First-principles data

compound	symmetry	case	theory	remark	result
TlReO3	Cmcm	(100) surface	r²SCAN	-	surface energy σ 0.06 J m⁻²
Ir1 O6 Os2	P4₂/mnm, #136	-	r²SCAN	-	bulk modulus K 299 GPa
CdAl	P63/mmc	-	r²SCAN	-	mean atomic volume 19.2 A^3/atom
(100)-oriented Ca1 Co1 Si2 surface	P2₁/m, #11	-	RPBE	on (100), N next to Ca, H to Ca and Si	activation barrier E_a for dissociating gaseous NH₃ on the surface, calculated with the RPBE functional 0.36 eV; RPBE activation energy for NH₃* dissociation 0.99 eV; E_TS for NH₃ dissociation in RPBE 0.36 eV